Calculated properties

At the LDA+U level, RhTeBr (No. 160) shows a mean electron mass of 0.54 m_e.
At the HSE06+D3(BJ) level, a freestanding sheet of Bi5SbS2Te7 (No. 8) (number of layers: 1) shows a mean electron mass of 0.17 m_e.
At the DFT-r2SCAN level, CdMg4ZnTe6 (No. 8) shows a mean electron mass of 0.20 m_e.
At the r2SCAN+rVV10 level, CoPTe (No. 61) shows a mean electron mass of 1.23 m_e.
At the HSE06+D3(BJ) level, WMo4Se10 (No. 8) (remark: doubtful) shows a mean electron mass of 0.57 m_e.
At the WC level, Ba4TeSe3 (No. 229) shows a mean electron mass of 0.29 m_e.
According to WC, GaAl2BN4 (No. 82) has a mean electron mass of 0.45 m_e.
At the DFT-PBEsol level, CsClF6 (R-3) (remark: doubtful) shows a mean electron mass of 2.92 m_e.
At the SCAN level, Ba4SbTe2Br (No. 139) (remark: doubtful) shows a mean electron mass of 0.38 m_e.
At the DFT-HSE06 level, Rb2GeClI3 (No. 71) shows a mean electron mass of 0.15 m_e.
According to DFT-PBEsol, Li4Sr4AsP3 (Pm) has a mean electron mass of 0.48 m_e.
According to DFT-r2SCAN, Sr4PbO6 (R-3c) has a mean electron mass of 0.41 m_e.